Simulation summary

BiFe2AlO6 (space group R3) | SCAN | hole conductivity effective mass (directional harmonic mean): 1.347 m_0 | largest atomic spin magnetic moment: 3.985 μB
ordered K0.5Na0.5Cl (space group P-3m1), +0.75% (0001) biaxial strain | LDA | hole conductivity effective mass (directional harmonic mean): 1.228 m_0 | energy relative to the unstrained structure: 0.186 meV atom⁻¹ | mean in-plane stress σ_∥ (positive = tensile): 0.360 GPa
corundum-type In2O3 (space group R-3c) | PBE (remark: doubtful) | hole conductivity effective mass (directional harmonic mean): 1.681 m_0
TiSi2O6 (space group C2), +1% (100) biaxial strain | PBE | hole conductivity effective mass (directional harmonic mean): 2.801 m_0 | energy relative to the unstrained structure: 0.473 meV atom⁻¹ | mean in-plane stress σ_∥ (positive = tensile): 0.535 GPa
HfZrTiO6 (space group P3m1) | PBE | hole conductivity effective mass (directional harmonic mean): 0.718 m_0
calomel (HgCl), +2% biaxial strain parallel to (100), zero out-of-plane strain | r2SCAN+D3(BJ) (remark: doubtful) | hole conductivity effective mass (directional harmonic mean): 1.380 m_0
Sn3S2Se4 (space group P3m1), under uniaxial strain of +1.5% in the [1-100] direction | PBE+D3(BJ) | hole conductivity effective mass (directional harmonic mean): 0.644 m_0 | energy relative to the unstrained structure: 1.599 meV atom⁻¹ | uniaxial tensile stress (negative in compression): 1.396 GPa
ordered Ga0.2Al0.8As (space group Cm), using the GaAl4P5 cell parameters | PBEsol | hole conductivity effective mass (directional harmonic mean): 0.247 m_0
Ge3Sn2SiN8 (space group Pm), +3% uniaxial strain along [100], other dimensions held | PBEsol (remark: doubtful) | hole conductivity effective mass (directional harmonic mean): 2.964 m_0 | energy relative to the unstrained structure: 8.046 meV atom⁻¹
YAlB2N4 (space group P3m1) | LDA | hole conductivity effective mass (directional harmonic mean): 1.229 m_0
Zr2Si3O10 (space group C2) | PBE (remark: doubtful: it relaxed to a cell whose proportions differ from the given one's by over 8%) | hole conductivity effective mass (directional harmonic mean): 2.906 m_0
Bi2Ga2Al2S9 (space group Pbam) | PBEsol | hole conductivity effective mass (directional harmonic mean): 1.860 m_0
BaPbZr2O6 (space group Pmm2) | LDA (remark: doubtful) | hole conductivity effective mass (directional harmonic mean): 1.633 m_0
ordered Cd0.5Hg0.5Cl2 (space group C2/m) | PBE+D3(BJ) | hole conductivity effective mass (directional harmonic mean): 1.280 m_0 | G_VRH: 7.60 GPa | Young's modulus E in the Hill approximation: 20.33 GPa | Hill-averaged Poisson ratio: 0.338
GeSi5C6 (space group P3m1) | LDA | hole conductivity effective mass (directional harmonic mean): 0.601 m_0
Ruddlesden-Popper Sr2ZrO4, -1.5% (001) biaxial strain | GLLB-SC | hole conductivity effective mass (directional harmonic mean): 1.851 m_0
MgCd3Zn2O6 (space group Cm) | PBEsol+U | hole conductivity effective mass (directional harmonic mean): 0.349 m_0
Mg2Zn3S4Se (space group R3m) | LDA | hole conductivity effective mass (directional harmonic mean): 0.388 m_0
PbZrO2Br2 (space group P4mm) | GLLB-SC (remark: doubtful) | hole conductivity effective mass (directional harmonic mean): 1.048 m_0
BaSrTi2O6 (space group R3m), -2.4% biaxial strain parallel to (0001), zero out-of-plane strain | optB88-vdW (remark: doubtful) | hole conductivity effective mass (directional harmonic mean): 1.246 m_0
TiO2 (space group P6222) | PBE (remark: doubtful) | hole conductivity effective mass (directional harmonic mean): 1.694 m_0; vs observed: TiO2 (anatase, I41/amd): hole mass 0.8 m_e
high quartz (SiO2), +1.5% [1-100] uniaxial strain, lateral dimensions fixed | PBEsol (remark: doubtful) | hole conductivity effective mass (directional harmonic mean): 2.488 m_0
AgCdVO4 (space group Pnma), under uniaxial strain of -2.4% in the [001] direction | PBE+U | hole conductivity effective mass (directional harmonic mean): 1.984 m_0
HfTiSi2O8 (space group Pmmm), -1.5% (010) biaxial strain | PBEsol | hole conductivity effective mass (directional harmonic mean): 1.999 m_0 | energy relative to the unstrained structure: 9.658 meV atom⁻¹ | mean in-plane stress σ_∥ (positive = tensile): -10.45 GPa